Calculated properties

At the PBEsol on HSE06 geometries level, Te on O's site in wurtzite ZnO [P63mc] (charge +1, spin 1/2, about C1 symmetry, nucleus: O with 4 Zn at 1.94 to 2.00 Å, 3.21 Å from the atom with the most spin) shows an isotropic ¹⁷O hyperfine coupling a of -11.7 MHz, an axial ¹⁷O hyperfine coupling b (A∥ = a + 2b) of -9.07 MHz, a quadrupole coupling eQVzz/h of ¹⁷O of -1.60 MHz and a net spin on the atom (in its Voronoi cell) of 0.057 electrons.

According to r2SCAN molecular dynamics, one impact of a neutral 50 eV Ar atom on SiO₂ α-quartz (0001) with 9.7 geminal Si–OH per nm², following replacement of 6.3 OH per nm² with F (normal incidence, impact line 0.42 Å from a top F atom and 1.70 Å from a H atom 0.1 Å below the top, slab at 0 K, at peak force on the projectile) (remark: one trajectory, not a mean) has a force on the projectile of 48.8 eV/Å, a distance from the projectile to the nearest F atom of 1.37 Å and a depth of the projectile (below the host's highest atom, negative above it) of -0.96 Å.

According to rev-vdW-DF2, the band of the antisymmetric Si-Cl stretch of Cl bonded to Si (mixed with the bend of GeH bonded to three Ge; 2 modes per cell) at the reacting site after the step SiH2Cl2(g) → SiHCl2* + H* (at the two atoms of one dimer (bare Ge and bare Ge)) on clean Ge(001)-2×1 (2.6 nm² cell) (remark: not checked against measurements; the product may have lower forms) has an infrared intensity (per cell, field normal to the surface) of 0.1 km/mol.

At the PBEsol (partly with r2SCAN force constants) + T-matrix and Boltzmann transport level, a Hf(Ga) center in GaSb-I (defect charge +1, concentration 1e20 cm⁻³, carrier-phonon scattering not included) (remark: the same calculation in r2SCAN missed its lab check on dopants that give free carriers; the defect's scattering is probably a little low; the host's gap nearly or wholly closes in this functional) shows a mean phonon-defect scattering rate (0.5 THz) of 0.56 ns⁻¹, a mean phonon-defect scattering rate (1 THz) of 41 ns⁻¹, a mean phonon-defect scattering rate (1.5 THz) of 92 ns⁻¹, a mean phonon-defect scattering rate (2 THz) of 59 ns⁻¹ and a mean phonon-defect scattering rate (3 THz) of 12 ns⁻¹.

According to TASK, a V_O carrying 2 extra H atoms near the amorphous SiO₂/orthorhombic Hf₀.₅Zr₀.₅O₂(100) interface (5.7 Å into the a-SiO₂ from interface 1) (remark: one site in one model; includes a wider rearrangement of the stack; the same calculation in HSE06 missed its lab check) has a transition level above valence band of orthorhombic Hf0.5Zr0.5O2 (+2/0) of 2.78 eV.

At the LDA on r2SCAN+rVV10 geometries level, a polar Pca2_1 Hf₀.₅Zr₀.₅O₂(001) slab between the Ta faces of two TaN(111) electrodes shorted together (8 cation layers thick, ordered alloy, rock-salt TaN strained to match the film, abrupt interfaces, single domain, polarization referenced to cubic fluorite, 1/2 extra O per outermost cation at the top interface, polarization pointing toward that interface) (remark: not checked against measurements; an electrode reconstructed; an electrode reconstructed in the reference capacitor) shows a shift of the top interface's electron barrier from the stoichiometric interface's of -0.66 eV.

According to rev-vdW-DF2, the loss of one H atom from adsorbed H₂O₂ to the Pt(111) surface, leaving OOH* and H* (remark: this method missed its lab check) has an activation barrier from the adsorbed reactant of 0.54 eV and an energy of the transition state relative to the gas-phase reactant of 0.04 eV.

According to r2SCAN, an O atom (bonded to 3 Ga; 2.93 Å from the defect) at an O vacancy with one H 3.0 Å away (charge -1; as H on metal; the missing O was bonded to 3 Ga; the metals nearest to the vacant site are Ga at 1.0 Å, Ga at 1.8 Å, Ga at 2.5 Å, Ga at 3.0 Å and Ga at 3.2 Å) in a-Ga₂O₃ (remark: such values missed their lab check; a learned potential made the glass; metals trap two of the electrons; includes a lasting rearrangement of the glass) has a quadrupole coupling C_Q of ¹⁷O of 4.22 MHz and a field-gradient asymmetry η of 0.88.